Computed values

RhEr2Si3 [Fddd, #70] by r2SCAN+rVV10 -> density 7.77 g/cm³, energy above competing phases 14 meV/atom, states at Fermi level 0.24 per eV per atom